tetragonal IrCo (No. 141), neutral cobalt vacancy (VCo), 36-atom host supercell by PBEsol -> N(E) within ~0.4 eV of E$_F$ 1.282 states/eV per atom, DOS spin polarization near E$_F$ -15.03 %, maximum site-projected spin moment 0.928 μB